First-principles data

When an O atom (bonded to H and C) of intact adsorbed HCOOH on bare Si0.5Ge0.5(100) in the p(2×2) buckled-dimer reconstruction (areal coverage of 0.82 per square nanometer) is calculated with r2SCAN ΔSCF on r2SCAN+rVV10 geometries (remark: not checked against measurements; one random arrangement of the alloy), the initial-state contribution to the O 1s core-level shift relative to O bonded to H and C in gaseous HCOOH is 1.56 eV.
We ran r2SCAN-D4//ωB97X-D3(BJ) on the product complex of the gas-phase abstraction CrO2Cl2 + SiCl3 → CrO2Cl + SiCl4 (doublet) (remark: not checked against measurements) and found that its H − H(separated reactants) at 298 K is -164.5 kJ/mol.
When the product complex for the gas-phase ligand-exchange reaction WCl5 + Ga(CH3)3 → W(CH3)Cl4 + Ga(CH3)2Cl (multiplicity: doublet) is calculated with r2SCAN-D4//ωB97X-D3(BJ) (remark: not checked against measurements; strong spin-orbit coupling is left out), the H − H(separated reactants) at 298 K is -124.1 kJ/mol.
We ran G0W0@ωB97X-D3(BJ)//ωB97X-D3(BJ) on gaseous ZnEtCl (name: chloro(ethyl)zinc) (remark: not checked against measurements) and found that its binding energy of occupied level 2, counted from the highest, with levels of like energy grouped is 11.3 eV, its binding energy of occupied level 3, counted from the highest, with levels of like energy grouped is 12.8 eV, its binding energy of occupied level 4, counted from the highest, with levels of like energy grouped is 12.9 eV, its binding energy of occupied level 5, counted from the highest, with levels of like energy grouped is 13.2 eV, its binding energy of occupied level 6, counted from the highest, with levels of like energy grouped is 14.8 eV and its binding energy of occupied level 7, counted from the highest, with levels of like energy grouped is 15.4 eV.
When cyclo-C(CH2CH3)(SiH)CHCHCHCH/CoSi2(110) (Co/Si termination) is calculated with RPBE//rev-vdW-DF2 (remark: the same calculation in rev-vdW-DF2 missed its lab check), the formation energy relative to CH4(g), SiH4(g) and H2(g) is 8.08 eV.
We ran ωB97M-V//r2SCAN+rVV10 on the ligand transfer F* + Zn(C2H5)2 → C2H5* + ZnF(C2H5), which hands C2H5 to a top Al atom (originally bonded to 4 F and 2 O) on amorphous AlOF (1.39 nm² cell) (remark: r2SCAN+rVV10 missed its lab check on barriers; a more strongly bound state lies off this path; one site of one small amorphous model; the ligand ends on another atom; the starting site has a lower form) and found that its maximum energy climb along the path through desorption, from any state to a later one is 1.92 eV.
When the reaction Ta(NH)I4* → Ta(NH)I3* + I* on N-terminated ε-TaN(10-11) is calculated with optB88-vdW//rev-vdW-DF2 (remark: this method puts whole depositions too far uphill; a pose with a barely broken bond is lower), the surface reaction energy ΔE, each adsorbate in its own cell is -0.34 eV.
We ran HSE06 on r2SCAN+rVV10 geometries on rocksalt-structured AlN with 25% of its cation sites taken by Mg and 12.5% by V (cell and ions relaxed to zero stress, single Al30Mg12V6N48 SQS cell) (remark: the same calculation in r2SCAN+rVV10 missed its lab check) and found that its total energy difference with respect to the wurtzite phase is 141.9 meV per formula unit.
We ran ωB97M-V//ωB97X-D3(BJ) on the gas-phase dissociative electron attachment e⁻ + MgCl(NEtMe) → Mg(NEtMe) + Cl⁻ (remark: not checked against measurements) and found that its Eth (thermochemical, 0 K) is 1.38 eV.
When the reaction Al(hfac)* → Al* + hfac* on Al-terminated θ-CuAl2(001) precovered with 8.2 F per nm² (1.83 nm² cell, hfac: hexafluoroacetylacetonate) is calculated with RPBE//rev-vdW-DF2 (remark: the surface itself rearranges; the barrier may be too high, as the path starts above the reactants' lowest state; the layer rearranges into a higher form than its reference, and a lower one may exist; may include a further rebuilding of the surface), the activation barrier relative to the adsorbed reactant is 2.03 eV.
We ran r²SCAN on the Li-B pair (Li_i–B_Ge) in Ge (at the measured lattice, charge 0, C3v symmetry, local vibrational mode: the 2nd highest of 4, 2-fold degenerate) (remark: may depend on the cell's size and k-points) and found that its harm. freq. is 488 1/cm and its harmonic local-mode frequency with boron-10 substituted for the defect's boron-11 atom is 510 1/cm.
We ran r²SCAN on AlNi (space group Pm-3m) ([001] shear on (110) at fixed hydrostatic p = 4 GPa, other σij relaxed, σ and ε taken with respect to the unsheared state at p) (remark: not checked against measurements; in r2SCAN an instability sets in before the peak) and found that its ideal shear strength τ_max (first peak of true stress vs. strain) is 20.2 GPa and its engineering shear strain at peak shear stress is 24.5 %.
When the etch step ClF3(g) → ClF (near the surface, with no covalent bond to it) + 2 F (each on 1 Ti), with the surface's O-O formed, and Ti-O parted (ClF3 breaking its Cl-F bond) on clean (001) surface of anatase TiO2 (A = 1.28 nm² per surface cell) is calculated with r2SCAN+rVV10 (remark: not checked against measurements; no saddle was found; the surface is metastable, as it has a lower form), the activation barrier from the start of the path is 0.00 eV.
When the aqueous WO2(OH)-OWO2OH + F⁻ reaction (W–O cleavage, WO3 cluster model) (1 more explicit water molecule(s), etchant 1 M, mechanism in which the metal first takes up the new group) is calculated with PBE0-D3(BJ)/SMD//B3LYP-D4 (remark: this method missed its lab check; the change with temperature is unreliable; rough, as its top isn't a saddle; the metal has fewer neighbors than in many solids, so may react far more easily than its film; the metal may hold too few waters; with so few waters the barrier may be far off; ωB97M-V's barriers on metals are below measured ones; forms with a further bridge, which can be much lower, were left out), the per-bond log10 TST rate (rate in s⁻¹) for 1 M etchant at T = 80 °C is 7.7.
When the Ti interstitial in zircon (ZrSiO4) is calculated with DD-RSH-CAM (remark: a lower state may be missing; the carriers may be the host's own; a charge may not be stable; a further charge may be stable; this method missed its lab check), the minimum stable charge state is -2 e.
We ran r2SCAN+rVV10 on the band of the bend of OH bonded to two Zn (mixed with the Mo-O stretch of O bonded to Ga and Mo; the 2nd highest in wavenumber of 3 such; one mode per cell) at the reacting site before the step O-MoO2Cl* + H2O → O-MoO2(OH)* + HCl (earlier: MoO2Cl2 binds at O-H and loses Cl as HCl) on amorphous InGaZnO4 surface with 6.9 OH groups per nm² (A_cell = 1.2 nm²) (remark: one small patch, and a learned potential made the glass) and found that its participation of the named motion in the band is 64 %.
When non-polar orthorhombic (Pbcn) HfO2 with Al on 3.12% of the cation sites and P on 3.12% of the cation sites (stress-free, one quasi-random Hf30AlPO64 cell) is calculated with HSE06 on r2SCAN+rVV10 geometries (remark: not checked against measurements; a more distorted form of the stress-free polar phase is lower), the energy difference from the polar Pca2_1 phase, E − E(Pca2_1) is -9.8 meV per formula unit.
We ran B3LYP-D4/C-PCM with 12 explicit outer waters on aqueous [VO(C2H5O7P2)(OH)(H2O)2]²⁻ (octahedral, doublet, ligand bound by 2 phosphoryl O, protonated at alcohol O and phosphoryl O; ligand, in any protonation state: 1-hydroxyethane-1,1-diphosphonate) and found that its V–O(ligand phosphoryl) bond distance (mean) is 2.001 Å, its average V=O bond length is 1.615 Å, its d_avg(V–OH) is 1.911 Å, its average vanadium–water bond length is 2.298 Å, its number of solute–outer water hydrogen bonds with the solute as donor is 4 and its no. of H-bonds accepted from outer H₂O is 12.
We ran HISS on an O vacancy near the interface of amorphous Al2O3 on β-Ga2O3(-201) (1.0 Å into the amorphous Al2O3 from interface 2, total charge 0, reaction: the O vacancy + H2 → 2 H on its cations) (remark: one path at one site in one model; not checked against measurements) and found that its energy of the initial state with respect to the neutral site plus free H2 is 0.46 eV, its energy of the transition state with respect to the neutral site plus free H2 is 1.65 eV and its ΔEFS vs. neutral site + H2(g) is -1.57 eV.
When a surface In atom (bonded to 5 O, and to Br of the adsorbate; 0.9 Å below the adsorbate-free surface's top heavy atom; one of 2 alike) beside reacted HBr (split into Br (on In) and H (on O)) on uncovered (111) face of In2O3 in its bixbyite form (areal coverage of 0.56 per square nanometer) is calculated with HSE06 ΔSCF on r2SCAN+rVV10 geometries (remark: its lab check passed, but had no case like this; its calibration, in a metal, may not carry over; other products may be lower), the In 3d5/2 BE (vs. E_vac of the adsorbate-free surface, one-point calibration to experiment) is 449.61 eV.
When an O atom (of a hydroxyl; neighbours Ga at 1.86 Å (which has 4 O), Ga at 1.91 Å (5 O); H at 0.991 Å; 0.99 Å from the defect) at interstitial H (charge -1; as a hydroxyl; nearest metals Ga at 2.5 Å, Ga at 2.5 Å, Ga at 2.7 Å, Ga at 3.2 Å and Ga at 3.2 Å) in Ga2O3 in the amorphous state is calculated with LAK ΔSCF on r2SCAN geometries (remark: a learned potential made the glass; metals trap two of the electrons; without the cell's charged background, about 0.2 eV higher per unit of positive charge), the ΔEB(O 1s) with respect to the pristine-film O average is 0.50 eV.
We ran PBE0-D3(BJ)/SMD//B3LYP-D4 on the Ge–H bond-breaking reaction of Ge(GeH3)(SiH3)2–H, a cluster model for SiGe, with HF2⁻(aq) (3 extra explicit H2O, [etchant] = 1 M, direct route, no adduct) (remark: this method missed its lab check) and found that its Gibbs free energy of the reactant complex relative to the separated reactants at 25 °C is 30.7 kJ/mol, its relative Gibbs free energy of the TS for Ge–F formation, Ge–H cleavage and H transfer at 25 °C (separated reactants = 0) is 139.0 kJ/mol and its G_rel of the product complex (25 °C, reference: infinitely separated reactants) is 47.3 kJ/mol.
We ran DD-PBE0 on HSE06 geometries on the N-F pair (N_O–F_O) in ordered Hf0.5Zr0.5O2 (space group Pc) (polar orthorhombic phase, Hf and Zr in alternate (001) planes, charge -1, spin 1/2, on the O site with 1 Hf and 2 Zr at a mean 2.11 Å and the O site with 2 Hf and 2 Zr at a mean 2.19 Å, about C1 symmetry, nucleus: F with 2 Zr at 2.17 to 2.33 Å and 1 Hf at 2.25 Å, part of the defect, 2.17 Å from the atom with the most spin) and found that its ¹⁹F isotropic hfc constant is -3.08 MHz, its axial component b of the fluorine-19 hyperfine interaction (A∥ = a_iso + 2b) is 8.56 MHz and its net spin within the atom's Voronoi cell is 0.017 electrons.
When the etch step O3(g) → O (on 1 Ti) + O2 (on 2 Ti) (O3 breaking its O-O bond) on TiN (100) surface, no adsorbates (A = 1.16 nm² per surface cell) is calculated with RPBE//r2SCAN+rVV10 (remark: not checked against measurements), the adsorption energy of the unreacted molecule (negative = exothermic) is -3.65 eV and the energy of the product relative to the separated reactants is -6.49 eV.